Computed values

A neutral Mo-site vacancy (V_Mo) in tetragonal Ti5MoCu2 in I4/mmm (pure-element reservoirs, 32-atom supercell) was studied in DFT (r2SCAN), where its formation energy equals 2.8 eV.

Within hybrid DFT (HSE06), triclinic Zn4As5P3 in P1 is found to have a computed band gap of 1.9 eV.

Within DFT (PBEsol), tetragonal U2Ru2Sn in P4/mbm is found to have a density of states within about 0.2 eV of the Fermi level of 1.582 states/eV per atom.

Within MS0, a Pb-on-Ir substitution (Pb_Ir) in B2 IrAl in Pm-3m (sublattice concentration 1/16) (remark: doubtful: it includes the strain energy of another functional's geometry) is found to have a substitution energy of 5.9 eV.

CsK2CdF5 in Immm was studied in PET-MAD-S 1.6 (machine-learned potential), where its shear modulus (Hill average) equals 15.42 GPa, its Young's modulus (Hill average) equals 40.91 GPa, its Poisson's ratio (Hill average) equals 0.327, its longitudinal speed of sound in a polycrystal equals 3.880 km/s, its transverse speed of sound in a polycrystal equals 1.969 km/s and its elastic Debye temperature equals 244.5 K.

Within DFT (PBEsol), Se substituting for S in Y8CTe3S3 in R-3m (1 in 6) is found to have a substitution energy of 0.7 eV.

Within DFT (r2SCAN), a Cd-on-Bi substitution (Cd_Bi) in tetragonal LaCu2BiO2Se2 in P4mm (sublattice concentration 1/4) is found to have a lattice constant a of 4.001 Å, a lattice constant c of 8.935 Å, a mean distance from the doped site to its 4 nearest neighbours of 2.350 Å and a change in volume per atom of 0.776 %.

Within DFT (r2SCAN), monoclinic Pd8Cu2In (001) in C2/m (slab thickness = 11.8 Å) is found to have a mean distance to the nearest neighbour of 2.642 Å, a distance between the film's outermost nuclei of 11.17 Å and a shortest distance between two atoms of 2.554 Å.